Simulation summary

r2SCAN, averaged at 300 K gives double perovskite Ba2YBiO6 a mean hole mass of 2.20 mₑ.

r2SCAN+rVV10 gives CaB4O7 (space group R-3) a net magnetic moment of 0.0 μB/atom.

anisotropic Eliashberg theory in PBEsol predicts that TiP (titanium monophosphide) (space group Fm-3m, #225) has a superconducting temperature by anisotropic Eliashberg theory of 5.9 K.

DFT-r2SCAN predicts that alpha-alane (AlH3) has a highest vibration at Γ, without the longitudinal shift of 2069 cm⁻¹, a lowest optical vibration of 332 cm⁻¹ and a frequency of H in step with its own copies of 1216 cm⁻¹.

DFT-r2SCAN gives ThBiPo (space group P4/nmm, #129) a phonon-limited resistivity at 300 K along the best direction of 18.21 μΩ cm, a ratio of the highest to the lowest resistivity by direction of 37.89, a phonon-limited resistivity at 77 K by Ziman's formula in r2SCAN of 5.94 μΩ cm, a rise of the phonon-limited resistivity with temperature at 300 K in r2SCAN of 0.34 % per K, a Drude lifetime of the electrons at 300 K in r2SCAN of 11.1 fs and a plasma energy in r2SCAN of 4.04 eV.

r2SCAN+rVV10 predicts that Li4(I2)(TeO3)2 (space group P2_1/c, #14) has a formation energy of -1.5 eV/atom.

DFT-HSE06 predicts that SrH2 (strontium hydride) (space group Fm-3m, #225) has a calculated band gap of 1.8 eV.

HSE06 with spin-orbit coupling gives magnesium beryllium arsenide (MgBe2As2) (space group P-3m1, #164) an excess of the least direct gap over the band gap by HSE06 with spin-orbit coupling of 2.19 eV and a narrowing of HSE06's band gap by spin-orbit coupling of 0.12 eV.

PBEsol with the coupling to phonons, with spin-orbit coupling predicts that the Li-Mg-Pb compound Li3MgPb4 (space group Im-3m, #229) has a Sommerfeld coefficient γ, with spin-orbit coupling of 14.70 mJ/(mol K²).

r2SCAN+rVV10 predicts that the Cs-Au-Sn compound Cs3AuSn4 (space group Pmmn, #59) has a density of 5.28 g/cm³, an energy above competing phases of -26 meV/atom and a cohesive energy of 2.93 eV/atom.

a calculation of effective masses (r2SCAN on HSE06+D3's structure, without spin-orbit coupling) gives ZnIn2Se4 (zinc indium selenide) (space group P2_1/m, #11) a hole mass in the lightest direction of 0.38 mₑ, a hole mass in the heaviest direction of 3.29 mₑ, a holes' distance to the next band at their edge of 0.22 eV, an electrons' least distance to the next band, among the states near their edge of 0.50 eV and a holes' least distance to the next band, among the states near their edge of 0.04 eV.

DFT-r2SCAN predicts that Ba5Nb4O15 (space group P-3m1) has an electronic permittivity of 4.64, a lowest optical vibration at Γ of 66 cm⁻¹, a highest vibration at Γ, with the longitudinal shift of 855 cm⁻¹ and a mean frequency of the polar vibrations of 92 cm⁻¹.

DFT-r2SCAN gives platinum zinc germanide (Pt2ZnGe2) (space group P-3m1, #164) a density of 11.89 g/cm³, an energy above competing phases of 133 meV/atom, a cohesive energy of 4.45 eV/atom and a states at Fermi level of 0.43 per eV per atom.

evGW0 gives Sc2Ta4O2Se11 (space group P-1, #2) a calculated band gap of 1.3 eV.

DFT-r2SCAN predicts that sodium platinum hydride (NaPtH3) (space group Pm-3m, #221) has a product of λ and the phonons' mean square energy in r2SCAN of 4697 meV² and a logarithmic mean energy of the phonons that couple in r2SCAN of 99.8 meV.

DFT-r2SCAN predicts that lithium iridium hydride (Li3IrH4) (space group Cmcm, #63) has a formation energy of -0.5 eV/atom.